Simulation summary

According to r2SCAN+rVV10, the reaction Zn (adatom) + In (top layer) → Zn (top layer) + In (adatom) (an adatom's exchange into the top layer) on clean InN(10-10) (1.61 nm² cell) has a zero-point correction to the activation barrier of -0.03 eV and a zero-point correction to ΔE_rxn of 0.00 eV.
At the CCSD(T)//ωB97X-D3(BJ) level, gaseous WO2F (name: fluorodioxotungsten) (remark: not checked against measurements) shows a vertical ionisation energy (VIE) of 10.21 eV, an adiabatic IP of 9.72 eV, a vertical electron affinity EA_v of 2.37 eV, an electron affinity E(optimized neutral) − E(optimized anion) of 2.59 eV and a vertical detachment energy of the anion of 2.65 eV.
At the r2SCAN+rVV10 level, the reaction Al-O + HCl → Al-Cl + H-O of one molecule with one Al-O bond in a-Al2O3 (single typical site: bond length 1.77 Å, Al under attack with 5 O neighbors, departing O with 3 Al neighbors and angles to the bond of 130° and 134°) (remark: this method missed its lab check on reaction energies; a learned potential made the glass; other bonds change too; the search is unsure in glasses with a metal; the molecule falls apart with no barrier; the attacked bond doesn't fully break; counted from a lower form of the glass) shows a reaction energy relative to the gas-phase molecule and the pristine glass (negative = exothermic) of 2.12 eV.
At the rev-vdW-DF2 level, the reaction IrCl(CO)3(g) + 1/2 [AlI3]2(g) → Ir(s) + AlClI2(g) + 3 CO(g) + 1/2 I2(g) (remark: this method missed its lab check, putting depositions too far uphill) shows an electronic contribution to the reaction energy of 2.36 eV, a reaction free energy ΔG(T = 200 °C, pi = 1 bar for each gas) of 0.14 eV, a reaction free energy ΔG(T = 300 °C, pi = 1 bar for each gas) of -0.28 eV and a reaction free energy ΔG(T = 400 °C, pi = 1 bar for each gas) of -0.69 eV.
At the scalar-relativistic MP2 level, an isolated pair of neutral Ba and Pt atoms (lowest electronic state found, classical scattering by the repulsive part of the potential, by centre-of-mass energy) (remark: not checked against measurements) shows a MTCS at 100 eV of 5.63 Å² and a MTCS at 300 eV of 3.84 Å².
According to RPBE//r2SCAN+rVV10, gaseous Al(OCH3)3 (remark: only r2SCAN+rVV10 has a lab check's verdict) has an E(dimer) − 2E(monomer), per dimer of -1.98 eV.
At the LAK on r2SCAN geometries level, an In atom (bonded to 6 O; 3.46 Å from the defect) at interstitial H (charge -1; as H on metal; nearest metals Zn at 1.8 Å, In at 1.9 Å, Zn at 2.5 Å, In at 2.7 Å and Ga at 3.3 Å) in a-In–Ga–Zn–O with cation ratio In:Ga:Zn = 3:1:2 (remark: such values missed their lab check, which had only other elements; a learned potential made the glass; usually not the lowest form at this charge; includes a lasting rearrangement of the glass; the sign means little, as η is near 1) shows a ¹¹⁵In quadrupolar coupling constant C_Q of -186 MHz.
At the r2SCAN+rVV10//rev-vdW-DF2 level, the dissociation of adsorbed CHOH into adsorbed COH and H on the Co/Si-terminated CoSi2(110) surface (remark: not checked against measurements) shows a ΔE of reaction with adsorbates at infinite separation of 0.25 eV.
At the GGA-PBEsol level, polar Pca2₁ ZrO2 containing Ca on 3.12% of cation sites together with compensating O-site vacancies on 1.56% of O sites ((001)-oriented film, ε = 0% (biaxial), one Zr31CaO63 special quasirandom structure, monodomain, x1 along the long cell axis, x3 along P referenced to fluorite) (remark: not checked against measurements) shows an elastic stiffness C44 of 77 GPa, an elastic stiffness C55 of 76 GPa and an elastic stiffness C66 of 108 GPa.
According to B2GP-PLYP-D3(BJ)//ωB97X-D3(BJ), the gas-phase ion-pair formation e⁻ + SnMe3(iPr) → SnMe3⁻ + iPr⁺ + e⁻ (remark: not checked against measurements) has a 0 K thermochemical limit for the reaction of 8.41 eV.
At the optB88-vdW//rev-vdW-DF2 level, the CH3CHC* → CH2CHC* + H* step on the Al-terminated γ-TiAl(110) slab (remark: not checked against measurements) shows a ΔE of reaction with adsorbates at infinite separation of -0.01 eV.
According to ωB97M-V//ωB97X-D3(BJ), gaseous Fe(CO) (name: carbonyliron) (remark: unsure, as CCSD(T) disagrees; a ground state's spin is unsure; the neutral has a lower form) has an adiabatic IP of 6.30 eV.